Calculated properties

Compound	Case	Functional	Shortest interfacial Se-Cu bond, adsorbate Se to substrate Cu [angstrom]	Largest-magnitude change in Se-H bond length on adsorption (signed) [angstrom]
H$_2$Se on an otherwise clean Cu(111) surface	molecularly adsorbed at 1.14 per nm²	r²SCAN+rVV10	2.48	0.011